Simulation summary

Cu$_8$Ge$_3$ (111) surface in C2/m, monoclinic
functional: r2SCAN meta-GGA
vacuum work function: 4.62 eV

Ca$_2$Au$_3$As (021) surface in Cmce, orthorhombic
functional: r2SCAN meta-GGA
vacuum work function: 4.02 eV

Sc$_3$SbTe$_2$ (105) surface in Immm, orthorhombic
functional: r2SCAN+rVV10
vacuum work function: 3.32 eV

YMg$_5$Pd$_6$ (121) surface in Cmmm, orthorhombic
functional: r2SCAN meta-GGA
vacuum work function: 3.90 eV

ZrGe in Cmcm, (010) surface
functional: r2SCAN meta-GGA
vacuum work function: 4.38 eV

ZrPd2P2 in P-3m1, (0001) surface
functional: r2SCAN meta-GGA
vacuum work function: 4.70 eV

Hf2Mn3Ir in P63/mmc, (10-12) surface
functional: r2SCAN meta-GGA
vacuum work function: 3.77 eV

VFe4 in Fmmm, (111) surface
functional: r2SCAN meta-GGA
vacuum work function: 4.18 eV

ZrVTc$_2$ (211) surface in Fm$\bar{3}$m, cubic
functional: r2SCAN meta-GGA
vacuum work function: 3.83 eV

D023 Pd$_3$Tl (116) surface
functional: r2SCAN meta-GGA
vacuum work function: 4.59 eV

As$_2$Se$_6$S (101) surface in C2/m, monoclinic
functional: r2SCAN+D4
vacuum work function: 5.16 eV

Sc$_6$In$_2$O (111) surface in Fm$\bar{3}$m, cubic
functional: r2SCAN meta-GGA
vacuum work function: 3.82 eV

Ta$_3$Mo$_2$ (11$\bar{2}$0) surface in R$\bar{3}$m, rhombohedral
functional: r2SCAN meta-GGA
vacuum work function: 4.70 eV

Hf$_2$SiSe$_2$ (0001) surface in R$\bar{3}$m, rhombohedral
functional: r2SCAN+rVV10
vacuum work function: 5.44 eV

BaMg$_6$Zn$_4$ (11$\bar{2}$0) surface in P$\bar{6}$m2, hexagonal
functional: r2SCAN meta-GGA
vacuum work function: 3.24 eV

La$_2$Zn$_5$Al (130) surface in Cmcm, orthorhombic
functional: r2SCAN+rVV10
vacuum work function: 3.43 eV

Fe$_{13}$Ge$_2$ (112) surface in C2/m, monoclinic
functional: r2SCAN meta-GGA
vacuum work function: 4.68 eV

Fe$_3$Ir$_4$ (107) surface in I4/mmm, tetragonal
functional: r2SCAN meta-GGA
vacuum work function: 5.11 eV

Cu$_3$Al$_2$ (01$\bar{1}$5) surface in R$\bar{3}$m, rhombohedral
functional: r2SCAN meta-GGA
vacuum work function: 4.66 eV

Mg$_5$Rh$_6$Ge (001) surface in Immm, orthorhombic
functional: r2SCAN meta-GGA
vacuum work function: 4.19 eV

Pt$_2$Au (01$\bar{1}$2) surface in P$\bar{3}$m1, trigonal
functional: r2SCAN meta-GGA
vacuum work function: 5.37 eV

Hf$_4$Rh$_5$Ir (510) surface in C2/m, monoclinic
functional: r2SCAN meta-GGA
vacuum work function: 4.42 eV

Hf4AuC2N in R-3m, (01-18) surface
functional: DFT (PBEsol)
vacuum work function: 3.51 eV

Heusler Co$_2$TaGa (111) surface
functional: r2SCAN meta-GGA
vacuum work function: 4.75 eV